BEEF-vdW on rev-vdW-DF2 geometries run on unmodified copper (100), ordered monolayer of the phosphonic acid C4H11O3P (R-PO(OH)2 → RPO3H* + ½ H2, R = butyl), coverage 5.26 molecules nm⁻², 2 per surface cell (remark: not checked against measurements) finished: bare-surface work function Φ0 = 4.74 eV